Relaxed structures from a DFT study of Mo at the coincidence interface of W(001) with TiN(001)

They can include metastable forms and reference structures, such as a clean host or a free molecule. Learned potentials proposed many of the starting structures, and made any amorphous part.

A slab (MoN36Ti36W71), relaxed in r2SCAN with the first 26 atoms held:
144
Lattice="6.3378 6.3378 0 -6.3378 6.3378 0 0 0 34.14" pbc="T T F"
N 4.22 8.4 12.74
Ti -2.116 4.141 12.835
Ti 2.026 4.206 12.84
N -2.119 6.201 12.781
Ti 0.068 2.067 12.921
N -0.037 4.132 12.942
Ti -4.272 6.193 12.874
Ti 0.036 6.19 12.873
Ti 2.041 8.398 12.907
Ti 0.068 10.536 12.866
Ti 4.22 6.175 13.001
N 2.133 6.314 12.973
N 6.306 6.317 12.971
N -4.193 8.297 13.003
N -0.04 8.288 12.989
Ti -2.117 8.389 13.007
N 2.137 10.468 12.963
N -2.12 10.441 13.229
W -0.519 0.673 15.1
W -3.765 3.986 15.102
W -0.496 3.985 15.098
W 2.596 7.008 15.104
W -3.68 7.329 15.145
W -0.574 7.338 15.132
W 2.849 3.907 15.223
W -0.785 10.265 15.238
Mo -2.121 4.134 4.792
N 0.026 1.989 6.548
Ti 0.004 4.129 6.546
N 2.111 4.13 6.519
Ti -2.118 6.258 6.538
N 4.22 6.251 6.487
Ti 4.219 8.344 6.53
N -2.118 8.352 6.494
N -0.008 10.468 6.519
Ti 2.1 10.467 6.545
N -4.258 6.28 6.559
N 0.022 6.281 6.555
N 2.076 8.326 6.55
N -2.118 4.133 6.688
Ti 2.116 6.245 6.685
Ti -4.222 8.358 6.687
Ti -0.013 8.359 6.688
Ti -2.117 10.47 6.691
Ti -0.014 12.582 6.687
Ti -2.119 4.132 8.614
N 0.002 4.131 8.643
N -2.118 6.253 8.632
N 4.22 8.349 8.626
N 2.099 10.47 8.646
Ti -0.019 2.04 8.667
Ti 2.102 4.139 8.715
Ti -4.218 6.218 8.679
Ti -0.018 6.218 8.676
Ti 4.22 6.233 8.659
N 2.105 6.252 8.68
N -4.234 8.356 8.683
Ti -2.117 8.371 8.668
N -0.002 8.357 8.683
Ti 2.121 8.38 8.67
N -2.117 10.471 8.695
Ti 0.001 10.476 8.716
N -0.002 12.589 8.682
N 0.005 2.023 10.805
N -2.119 4.133 10.757
Ti -0.019 4.12 10.78
N 2.111 4.133 10.805
N -4.231 6.247 10.794
N -0.005 6.248 10.791
N 4.22 6.236 10.832
Ti -2.118 6.298 10.821
Ti 2.139 6.279 10.789
Ti -4.195 8.347 10.812
Ti -0.043 8.346 10.809
Ti 4.224 8.319 10.833
N -2.118 8.369 10.843
N 2.098 8.36 10.804
Ti -2.116 10.459 10.806
N -0.009 10.47 10.816
Ti 2.116 10.459 10.79
Ti -0.036 12.616 10.794
W -2.131 2.386 16.595
W 1.02 2.396 16.637
W -5.287 5.555 16.625
W -2.129 5.566 16.601
W 1.025 5.554 16.621
W 1.055 8.735 16.638
W 4.203 5.592 16.711
W -2.131 8.706 16.777
W -3.706 3.978 18.246
W -0.557 3.978 18.246
W -0.543 0.817 18.258
W 2.607 3.982 18.278
W -3.724 7.13 18.267
W -0.537 7.131 18.262
W 2.617 7.156 18.261
W -0.534 10.32 18.284
W -2.132 2.397 19.812
W 1.031 2.391 19.831
W -5.298 5.561 19.831
W -2.132 5.555 19.82
W 1.036 5.563 19.833
W 4.207 5.57 19.848
W 1.044 8.731 19.832
W -2.131 8.729 19.865
W -0.549 0.809 21.415
W -3.716 3.976 21.413
W -0.547 3.978 21.421
W 2.622 3.977 21.418
W -3.716 7.147 21.419
W -0.546 7.145 21.412
W 2.622 7.148 21.426
W -0.546 10.316 21.423
W -2.129 2.395 22.988
W 1.032 2.397 22.999
W -5.298 5.564 23
W -2.127 5.557 22.997
W 1.032 5.558 23.007
W 4.203 5.563 23.008
W -2.133 8.729 23.013
W 1.038 8.727 23.002
W -0.552 0.821 24.573
W -3.704 3.973 24.572
W -0.541 3.984 24.613
W 2.601 3.966 24.556
W -0.558 7.124 24.555
W 2.62 7.145 24.597
W -3.697 7.164 24.574
W -0.547 10.315 24.571
W -2.111 2.415 26.148
W -5.27 5.594 26.146
W 1.054 2.396 26.198
W 4.172 5.522 26.169
W -2.128 5.579 26.198
W 1.029 5.554 26.218
W -2.131 8.732 26.214
W 0.997 8.698 26.168
W 2.611 3.949 27.572
W 5.629 6.958 27.63
W -0.572 7.137 27.571
W -3.693 7.166 27.584
W 2.813 7.341 27.645
W 2.432 10.158 27.629
W -0.339 10.522 27.64

A slab (MoN36Ti36W71, net moment 1.3 μB), relaxed in r2SCAN with the first 26 atoms held:
144
Lattice="6.3378 6.3378 0 -6.3378 6.3378 0 0 0 34.14" pbc="T T F"
N 4.22 8.4 12.74
Ti -2.116 4.141 12.835
Ti 2.026 4.206 12.84
N -2.119 6.201 12.781
Ti 0.068 2.067 12.921
N -0.037 4.132 12.942
Ti -4.272 6.193 12.874
Ti 0.036 6.19 12.873
Ti 2.041 8.398 12.907
Ti 0.068 10.536 12.866
Ti 4.22 6.175 13.001
N 2.133 6.314 12.973
N 6.306 6.317 12.971
N -4.193 8.297 13.003
N -0.04 8.288 12.989
Ti -2.117 8.389 13.007
N 2.137 10.468 12.963
N -2.12 10.441 13.229
W -0.519 0.673 15.1
W -3.765 3.986 15.102
W -0.496 3.985 15.098
W 2.596 7.008 15.104
W -3.68 7.329 15.145
W -0.574 7.338 15.132
W 2.849 3.907 15.223
W -0.785 10.265 15.238
Mo -2.123 4.135 4.73
N 0.015 1.999 6.534
N 2.116 4.129 6.522
N 4.22 6.244 6.49
N -4.248 6.269 6.544
N 0.012 6.27 6.541
N 2.087 8.336 6.536
N -2.118 8.358 6.497
N -0.013 10.467 6.523
N -2.118 4.132 6.633
Ti 0.045 4.128 6.576
Ti -2.118 6.297 6.563
Ti 4.219 8.304 6.555
Ti 2.057 10.467 6.575
Ti 2.111 6.249 6.684
Ti -4.228 8.353 6.686
Ti -0.008 8.353 6.686
Ti -2.118 10.47 6.692
Ti -0.008 12.587 6.685
Ti -2.119 4.132 8.592
N 0 4.131 8.645
N -2.118 6.25 8.632
N 4.22 8.35 8.626
N 2.101 10.469 8.648
Ti -0.016 2.037 8.671
Ti 2.105 4.137 8.72
Ti -4.22 6.221 8.683
Ti -0.016 6.221 8.679
Ti 4.22 6.234 8.663
N 2.106 6.25 8.68
N -4.232 8.356 8.684
Ti -2.118 8.369 8.672
N -0.003 8.357 8.684
Ti 2.118 8.376 8.673
N -2.117 10.471 8.698
Ti -0.002 10.475 8.72
N -0.004 12.587 8.683
N 0.007 2.023 10.807
N -2.119 4.133 10.754
Ti -0.024 4.121 10.769
N 2.111 4.133 10.806
N -4.233 6.247 10.796
N -0.003 6.247 10.793
N 4.22 6.236 10.832
Ti -2.117 6.291 10.815
Ti 2.138 6.28 10.792
Ti -4.196 8.346 10.815
Ti -0.043 8.345 10.812
Ti 4.223 8.325 10.827
N -2.118 8.369 10.844
N 2.097 8.36 10.806
Ti -2.116 10.459 10.812
N -0.009 10.47 10.817
Ti 2.121 10.459 10.779
Ti -0.036 12.617 10.796
W -2.131 2.385 16.594
W 1.019 2.395 16.637
W -5.288 5.554 16.624
W -2.129 5.565 16.6
W 1.025 5.553 16.621
W 1.055 8.735 16.638
W 4.203 5.591 16.712
W -2.131 8.706 16.778
W -3.707 3.976 18.246
W -0.558 3.976 18.247
W -0.543 0.816 18.258
W 2.607 3.981 18.278
W -3.725 7.128 18.267
W -0.537 7.129 18.261
W 2.617 7.155 18.261
W -0.534 10.319 18.284
W -2.133 2.394 19.812
W 1.03 2.389 19.832
W -5.298 5.559 19.831
W -2.133 5.553 19.819
W 1.035 5.561 19.833
W 4.207 5.567 19.848
W 1.043 8.729 19.832
W -2.131 8.727 19.865
W -0.549 0.806 21.415
W -3.717 3.973 21.414
W -0.548 3.975 21.421
W 2.621 3.974 21.418
W -3.716 7.144 21.419
W -0.547 7.142 21.412
W 2.621 7.146 21.426
W -0.546 10.314 21.423
W -2.13 2.391 22.988
W 1.031 2.394 23
W -5.299 5.56 23
W -2.128 5.554 22.997
W 1.031 5.554 23.007
W 4.202 5.559 23.008
W -2.134 8.726 23.013
W 1.037 8.724 23.002
W -0.553 0.817 24.573
W -3.705 3.969 24.572
W -0.541 3.98 24.613
W 2.599 3.963 24.556
W -0.559 7.121 24.555
W 2.619 7.141 24.597
W -3.698 7.16 24.574
W -0.548 10.311 24.571
W -2.112 2.411 26.148
W -5.272 5.59 26.146
W 1.053 2.392 26.199
W 4.171 5.518 26.17
W -2.129 5.575 26.197
W 1.028 5.55 26.218
W -2.133 8.729 26.214
W 0.997 8.695 26.167
W 2.607 3.947 27.572
W 5.627 6.955 27.63
W -0.574 7.136 27.571
W -3.691 7.159 27.584
W 2.812 7.337 27.645
W 2.431 10.155 27.629
W -0.338 10.516 27.64
